First-principles data

r²SCAN gives CrPdAu₆ (space group P4/mmm) a logarithmic volume derivative of the magnetic moment of 0.30 and a modulus of hydrostatic compression of 149 GPa.
r²SCAN+rVV10 gives 119Sn Mössbauer spectroscopy of Sn₃PS₄Cl₃ (space group R3) a Sn isomer shift relative to CaSnO₃ or SnO₂ of 3.64 mm/s, a tin quadrupole splitting Δ of 1.21 mm/s, a principal EFG component Vzz at the Sn site of -14.0 ×10²¹ V/m² and a quadrupole asymmetry parameter for tin of 0.52.
r²SCAN+U+rVV10 predicts that AgNiF₂ (space group R3̄m) has a wavelength at the reflectance minimum of 440 nm and a reflectance R(λ_dip) of 6 %.
r²SCAN predicts that MgNiSi₂ (space group P2₁/m) has an elastic constant C44 of 89.3 GPa, an elastic constant C55 of 15.4 GPa, an elastic constant C66 of 47.9 GPa, an elastic constant C15 of 3.9 GPa, an elastic constant C25 of 11.0 GPa and an elastic constant C35 of 13.0 GPa.
r²SCAN+U gives MnB₂O₄ (space group P2₁/c) a maximum sphere-projected spin moment of 4.22 μ_B, a mean spin splitting ⟨ΔEs⟩ of the filled bands (topmost 1 eV) of 0.013 eV, an avg. spin splitting (CBM to CBM + 1 eV) of 0.009 eV and a stabilization energy of the best altermagnetic state over the best competing magnetic state of 0.6 meV per magnetic atom.
r²SCAN+rVV10 predicts that Rb₂CdZn₂S₄ (space group C2/m) has a principal EFG component Vzz at the Zn site of -3.44 ×10²¹ V/m², a quadrupole asymmetry parameter for zinc of 0.87, a magnitude of CQ(Zn) of 10.1 MHz and a frequency of the uppermost Zn NQR line of 2.74 MHz.
r²SCAN predicts that YScMg2 (space group P4/mmm) has a V/N of 26 Å³ per atom.
r²SCAN predicts that La₄RuIn₁₂ (space group Im3̄m) has a color coordinate L* of 82, a CIELAB a* (+ red, − green) of 0.00, a CIELAB b* of 0.00 and a CIELAB chroma of 1.
HSE06 gives MnGeO₃ (manganese metagermanate) (space group Pmma) a theoretical direct band gap of 2.78 eV.
r²SCAN predicts that Rb2NaTiOF5 (space group I4mm) has a number of electrons in occupied 2p states per F atom of 5.7 and a centroid of the occupied F 2p PDOS (E_VBM = 0) of -2.41 eV.
r²SCAN predicts that La2AgIn2 (space group C2/m) has an imaginary dielectric function ε2 (interband only) at 3 eV of 8.2 and an imaginary dielectric function ε2 (interband only) at 5 eV of 7.3.
r²SCAN predicts that Nb₃Cl₇ (space group Cmce) has a compression modulus of 21 GPa.
r²SCAN+rVV10 predicts that PtRh3Se8 (space group C2/m) has a DOS at EF with SOC of 0.44 per eV per atom.
r²SCAN+U gives BaCoO₃ (barium cobaltate) (space group Cmcm) a dNN(Co–O) of 1.79 Å and a dNN(Ba–O) of 2.78 Å.
r²SCAN+rVV10 gives Rb₂AuInBr₆ (space group P1) an energy above the ground-state hull of 52 meV atom⁻¹, an E_coh per atom of 2.92 eV atom⁻¹, a crystal density of 4.85 g cm⁻³ and a formation enthalpy with spin-orbit coupling of -1.209 eV atom⁻¹.
r²SCAN+rVV10 gives K2TcBr2Cl4 (space group C2/m) a VB1–VB2 splitting in the spin channel of the VBM of 0.03 eV.
r²SCAN predicts that CsTlZnF₆ (space group Imma) has a V/N of 18 Å³ per atom.
r²SCAN+rVV10 predicts that Mg₂In₂Se₄S (space group P3̄m1) has a principal EFG component Vzz at the Mg site of 0.29 ×10²¹ V/m², a quadrupole asymmetry parameter for magnesium of 0.00, a magnitude of CQ(Mg) of 1.39 MHz, a frequency of the uppermost Mg NQR line of 0.417 MHz, a principal EFG component Vzz at the In site of -10.5 ×10²¹ V/m² and a quadrupole asymmetry parameter for indium of 0.00.
r²SCAN gives Bi₃AuO₆ (space group Cmc2₁) a hole mass along the a-axis of 1.9 m₀, a mh* along c of 5.8 m₀ and a hole effective mass along [010] of 7.6 m₀.
r²SCAN gives Y2Ni3Si (space group R-3m) (remark: metallic, and in good metals electrons carry most of the heat) a bulk-to-shear modulus ratio of 2.12, a longitudinal speed of sound of 5.50 km/s, a S-wave velocity VS of 2.96 km/s, a mean sound velocity vm of 3.31 km/s, a Debye temperature of 395 K and a minimal lattice thermal conductivity (k_min) of 1.0 W/m-K.
HSE06 gives C₂H₆Cl₃O₂Ta (space group P1̄) a theoretical direct band gap of 4.49 eV, a theoretical E_gap with SO coupling of 4.40 eV and a theoretical direct band gap with SOC of 4.46 eV.
r²SCAN+rVV10 gives K₂LiGaSb₂ (space group Ibam) an energy separation between the two highest valence bands of 0.10 eV.
r²SCAN gives CaIrZnAl (space group Amm2) a magnitude of CQ(Al) of 11.5 MHz and a frequency of the uppermost Al NQR line of 3.19 MHz.
r²SCAN gives Ta₂NbRh₃ (space group P4/mmm) a color coordinate L* of 82, a CIELAB a* (+ red, − green) of -3, a CIELAB b* of 1 and a CIELAB chroma of 3.
r²SCAN+rVV10 predicts that Rb₄Cd₃Br₁₀ (space group I4/mmm) has an average electron effective mass of 0.36 m₀.
r²SCAN gives ZrTi₃Mn₂ (space group P4/mmm) a magnitude of CQ(Mn) of 13.6 MHz and a frequency of the uppermost Mn NQR line of 4.07 MHz.
r²SCAN gives MoRh₆In (space group P4/mmm) an imaginary dielectric function ε2 (interband only) at 0.5 eV of 64, an imaginary dielectric function ε2 (interband only) at 0.75 eV of 73, an imaginary dielectric function ε2 (interband only) at 1 eV of 73, an imaginary dielectric function ε2 (interband only) at 1.25 eV of 66, an imaginary dielectric function ε2 (interband only) at 1.5 eV of 55 and an imaginary dielectric function ε2 (interband only) at 2 eV of 58.
r²SCAN predicts that La₂Pd₆Si (space group Immm) has a real relative permittivity (n² − k²) at 633 nm of 1.2 and a dielectric loss factor ε″ at 633 nm wavelength of 16.
r²SCAN+rVV10 shifted to the HSE06 gap gives C₂H₃KN₁₀O₃ (space group P2₁/c) a photon energy at which the direct absorption coefficient reaches 1 μm⁻¹ of 4.38 eV, a theoretical onset energy in excess of the band gap Eg of 0.07 eV, a photon energy at which the direct absorption coefficient reaches 10 μm⁻¹ of 4.40 eV, a direct contribution to the absorption coefficient at 589 nm of 0.00 per μm and a theoretical maximum power conversion efficiency of a 0.5 μm thick solar cell from direct absorption of 0.0 %.
r²SCAN predicts that SrCu₆Zn₆ (space group Immm) has an imaginary dielectric function ε2 (interband only) at 3 eV of 6.7 and an imaginary dielectric function ε2 (interband only) at 5 eV of 4.9.
r²SCAN predicts that HfCoZnAl (space group F4̄3m) has a DOS at EF with SOC of 0.18 per eV per atom and a cohesive energy with SOC of 4.27 eV atom⁻¹.
r²SCAN+rVV10 predicts that Rb₂TlRhCl₆ (space group Fm3̄m) has an average electron effective mass of 0.51 m₀.